Computed values

crystal  symmetry  case  theory  remark  result  measured
LaNi2Ge2  I4/mmm  (100) surface, 4.2 Å film  MACE-MPA-0 (machine-learned potential)  -  E_surf 1.12 J m⁻²  -
Zr2SnSiO8  No. 2  -  rigid-ion Morse (force field)  -  isotropic shear modulus μ (Hill approximation) 118.9 GPa; Young's modulus (Voigt–Reuss–Hill average) 308.1 GPa; ω_max(Γ) of the simulation cell 953.0 cm-1  -
(11-20)-oriented L11 PtAg surface  -  9.7 Å thick layer  PBE  -  vacuum work function 4.40 eV  -
InGaSe2  Cm  sheet, 1 layer  PBE+D3(BJ)  doubtful  EA 4.20 eV  -
(11-20)-oriented K4ZnP2 surface  No. 166  5.7 Å thick layer  HSE06  -  calculated smallest direct gap 0.975 eV  -
NbMoSe2S2  No. 187  -  LDA  -  D(E) averaged from about 0.4 eV below to about 0.4 eV above EF 0.399 states/eV per atom  -
BaSr3Hg2Bi4  No. 8  -  MACE-MPA-0 (machine-learned potential)  -  enthalpy of formation -0.67 eV per atom  -
rock-salt ScBi  Fm-3m  (110) surface, 8.4 Å film  PBEsol  -  D(E) averaged from about 0.2 eV below to about 0.2 eV above EF 0.403 states/eV per atom  -
PdPtS2  No. 10  -  PBE  -  volume per atom 19.2 A^3/atom  -
Pb5CdTe6  P-1  neutral Te vacancy (next to 6 Pb), 24-atom cell  optB88-vdW  -  calculated largest gap near EF 0.371 eV; calculated E_LUMO − E_HOMO 0.061 eV  -
(010)-oriented GeSiO4 surface  No. 65  12.3 Å thick layer  PBEsol  -  calculated band gap Eg 2.33 eV  -
Cs2PtBr6  -  (110) film, about 8 Å thick  PBEsol  -  ionization potential 6.38 eV  -
WNbSe2Te2  P3m1  neutral Te vacancy (next to 3 Nb), 24-atom cell  vdW-DF2  -  D(E) averaged from about 0.4 eV below to about 0.4 eV above EF 0.266 states/eV per atom  -
wurtzite AlAs  No. 186  -  r2SCAN  -  calculated largest gap near EF 2.122 eV; calculated E_LUMO − E_HOMO 2.122 eV  AlAs (F-43m): band gap = 2.16 eV (298 K)
Sc3Ga2N5  No. 12  neutral nitrogen vacancy (VN) (site 3 of 3), supercell size: 30 atoms, reference: pure elements  PBEsol  -  E_f 3.14 eV  -
TaW  No. 35  -  EAM (force field)  -  volume per atom 16.8 A^3/atom  -